DFT results

We ran PBEsol on neutral Se on the Te site (next to 1 Cd and 3 Hg) in Cd$_2$Hg$_4$Se$_3$Te$_3$ in Cm (36-atom host supercell, chemical potentials taken from the elemental phases) and found that its formation energy is -0.18 eV.